{"compound": "Ba2 O6 Sn1 Ti1", "space_group": "P4mm, no. 99", "system": "+1.5% shear strain between [001] and [100]", "method": "r2SCAN meta-GGA", "energy relative to the unstrained cell [meV/atom]": 1.011, "shear stress [GPa]": 1.611}
{"compound": "thorianite (ThO2)", "system": "+3.6% shear strain between [001] and [110]", "method": "DFT (PBEsol)", "energy relative to the unstrained cell [meV/atom]": 4.583, "shear stress [GPa]": 2.843}
{"compound": "ordered Hf0.5Zr0.5NbO4", "space_group": "Pmm2, no. 25", "system": "+0.75% biaxial strain in the (001) plane", "method": "DFT (PBE)", "energy relative to the unstrained cell [meV/atom]": 1.971, "mean in-plane stress, positive in tension [GPa]": 4.011}
{"compound": "perovskite-type RbNbO3", "space_group": "Amm2, no. 38", "system": "+1% biaxial strain in the (001) plane", "method": "DFT (PBEsol)", "energy relative to the unstrained cell [meV/atom]": 2.422, "mean in-plane stress, positive in tension [GPa]": 3.119}
{"compound": "ordered Hf0.25Zr0.5Ti0.25O2", "space_group": "Pm, no. 6", "system": "-2.25% biaxial strain in the (100) plane", "method": "DFT (PBEsol)", "energy relative to the unstrained cell [meV/atom]": 14.08, "mean in-plane stress, positive in tension [GPa]": -8.956}
{"compound": "rutile MgF2", "space_group": "P42/mnm", "system": "+2% biaxial strain in the (001) plane", "method": "SevenNet-0 (machine-learned potential)", "energy relative to the unstrained cell [meV/atom]": 4.408, "mean in-plane stress, positive in tension [GPa]": 3.023}
{"compound": "Ca2 O8 P2 Sr1", "space_group": "R-3m, no. 166", "system": "+1.2% uniaxial strain along [0001]", "method": "PBEsol+D3(BJ)", "energy relative to the unstrained cell [meV/atom]": 1.102, "uniaxial stress, positive in tension [GPa]": 2.544}
{"compound": "Co3 Cu1 Ni4", "space_group": "P3m1, no. 156", "system": "-2% biaxial strain in the (10-10) plane", "method": "MACE-MPA-0 (machine-learned potential)", "energy relative to the unstrained cell [meV/atom]": 9.982, "mean in-plane stress, positive in tension [GPa]": -7.512}
{"compound": "Cu1 Ga5 Se8", "space_group": "P-42m, no. 111", "system": "-2.4% uniaxial strain along [110]", "method": "PET-MAD-S 1.6 (machine-learned potential)", "energy relative to the unstrained cell [meV/atom]": 3.838, "uniaxial stress, positive in tension [GPa]": -2.134}
{"compound": "InGaAl2Se6", "space_group": "R3", "system": "+2.4% biaxial strain in the (0001) plane, other dimensions held", "method": "DFT (PBE)", "energy relative to the unstrained cell [meV/atom]": 12.42, "mean in-plane stress, positive in tension [GPa]": 3.546}
{"compound": "MgHfTiO5", "space_group": "Amm2", "system": "-1% biaxial strain in the (100) plane", "method": "SevenNet-0 (machine-learned potential)", "energy relative to the unstrained cell [meV/atom]": 2.501, "mean in-plane stress, positive in tension [GPa]": -3.216}
{"compound": "HfZrTiSe6", "system": "sheet, +1.2% biaxial strain in its plane", "method": "DFT (PBEsol)", "energy relative to the unstrained cell [meV/atom]": 2.684, "mean in-plane stress, positive in tension [N/m]": 0.963}
{"compound": "ordered Ba0.5Sr0.5TiO3", "space_group": "Fm-3m, no. 225", "system": "-2% uniaxial strain along [001]", "method": "rigid-ion Morse (force field)", "energy relative to the unstrained cell [meV/atom]": 2.490, "uniaxial stress, positive in tension [GPa]": -3.263}
{"compound": "ordered Zr0.75Ti0.25O2", "space_group": "I-42m, no. 121", "system": "+1.5% biaxial strain in the (001) plane, other dimensions held", "method": "MACE-MPA-0 (machine-learned potential)", "energy relative to the unstrained cell [meV/atom]": 8.254, "mean in-plane stress, positive in tension [GPa]": 7.453}
{"compound": "O2 Ti1", "space_group": "P3_221, no. 154", "system": "+1.5% biaxial strain in the (0001) plane", "method": "GFN1-xTB (tight binding)", "energy relative to the unstrained cell [meV/atom]": 1.409, "mean in-plane stress, positive in tension [GPa]": 0.888}
{"compound": "Ga4SnO8", "space_group": "C2/m", "system": "+3% biaxial strain in the (100) plane", "method": "MACE-MPA-0 (machine-learned potential)", "energy relative to the unstrained cell [meV/atom]": 17.88, "mean in-plane stress, positive in tension [GPa]": 7.780}
{"compound": "ordered ZnS0.5Se0.5", "space_group": "P3m1, no. 156", "system": "+2% biaxial strain in the (0001) plane, other dimensions held", "method": "MACE-MPA-0 (machine-learned potential)", "energy relative to the unstrained cell [meV/atom]": 7.779, "mean in-plane stress, positive in tension [GPa]": 2.700}
{"compound": "ordered In0.25Ga0.75P0.5As0.5", "space_group": "Pmm2, no. 25", "system": "+0.5% biaxial strain in the (001) plane", "method": "MACE-MPA-0 (machine-learned potential)", "energy relative to the unstrained cell [meV/atom]": 0.344, "mean in-plane stress, positive in tension [GPa]": 0.460}
{"compound": "Mg2CdZnO4", "space_group": "P4/mmm", "system": "-2% biaxial strain in the (110) plane", "method": "DFT (PBE)", "energy relative to the unstrained cell [meV/atom]": 7.820, "mean in-plane stress, positive in tension [GPa]": -5.880}
{"compound": "ordered InP0.6As0.4", "space_group": "Cm, no. 8", "system": "-1% uniaxial strain along [001]", "method": "GFN1-xTB (tight binding)", "energy relative to the unstrained cell [meV/atom]": 0.585, "uniaxial stress, positive in tension [GPa]": -0.695}
{"compound": "V3Sb2", "space_group": "R-3m", "system": "+1% biaxial strain in the (0001) plane", "method": "MACE-MPA-0 (machine-learned potential)", "energy relative to the unstrained cell [meV/atom]": 2.247, "mean in-plane stress, positive in tension [GPa]": 1.961}
{"compound": "Ba2 O6 Pb1 Ti1", "space_group": "Fm-3m, no. 225", "system": "-2.4% biaxial strain in the (001) plane", "method": "PET-OMat-S (machine-learned potential)", "energy relative to the unstrained cell [meV/atom]": 14.34, "mean in-plane stress, positive in tension [GPa]": -6.862}
{"compound": "ordered Cd0.5Zn0.5S0.5Se0.5", "space_group": "R3m, no. 160", "system": "+1% biaxial strain in the (0001) plane, other dimensions held", "method": "PET-OMat-S (machine-learned potential)", "energy relative to the unstrained cell [meV/atom]": 1.806, "mean in-plane stress, positive in tension [GPa]": 1.126}
{"compound": "ordered Sn0.5Si0.5O2", "space_group": "Cmmm, no. 65", "system": "+1.6% biaxial strain in the (001) plane", "method": "DFT (PBEsol)", "energy relative to the unstrained cell [meV/atom]": 6.000, "mean in-plane stress, positive in tension [GPa]": 6.129}
{"compound": "Cu4BiAs3S4", "space_group": "Pm", "system": "+1.6% biaxial strain in the (001) plane", "method": "SevenNet-l3i5 (machine-learned potential)", "energy relative to the unstrained cell [meV/atom]": 2.644, "mean in-plane stress, positive in tension [GPa]": 1.265}
{"compound": "Ti3V3C2N4", "space_group": "C2/m", "system": "-1.2% biaxial strain in the (001) plane", "method": "GFN1-xTB (tight binding)", "energy relative to the unstrained cell [meV/atom]": 2.776, "mean in-plane stress, positive in tension [GPa]": -5.194}
{"compound": "ordered W0.5Mo0.5SSe", "space_group": "P-6m2, no. 187", "system": "-1.5% biaxial strain in the (0001) plane", "method": "DFT-LDA", "energy relative to the unstrained cell [meV/atom]": 7.611, "mean in-plane stress, positive in tension [GPa]": -4.353}
{"compound": "Au6 Cs4 S5", "space_group": "P31m, no. 157", "system": "+1.5% biaxial strain in the (0001) plane", "method": "PET-MAD-S 1.6+D3(BJ) (machine-learned potential)", "energy relative to the unstrained cell [meV/atom]": 0.872, "mean in-plane stress, positive in tension [GPa]": 0.287}
{"compound": "tetragonal rutile SnO2", "system": "+3.6% biaxial strain in the (001) plane, other dimensions held", "method": "rigid-ion Morse (force field)", "energy relative to the unstrained cell [meV/atom]": 42.36, "mean in-plane stress, positive in tension [GPa]": 14.30}
{"compound": "Al1 Ni6 Ru1", "space_group": "P4/mmm, no. 123", "system": "+1.6% uniaxial strain along [110], other dimensions held", "method": "SevenNet-0 (machine-learned potential)", "energy relative to the unstrained cell [meV/atom]": 2.434, "uniaxial stress, positive in tension [GPa]": 4.233}
{"compound": "Bi1 Sb1", "space_group": "P2_1/m, no. 11", "system": "-2% uniaxial strain along [001]", "method": "PBE+D3", "remark": "doubtful", "energy relative to the unstrained cell [meV/atom]": 3.599}
{"compound": "Ge1 Mg2 O6 Ti1", "space_group": "R3, no. 146", "system": "+1.6% biaxial strain in the (0001) plane, other dimensions held", "method": "rigid-ion Morse (force field)", "energy relative to the unstrained cell [meV/atom]": 7.661, "mean in-plane stress, positive in tension [GPa]": 7.226}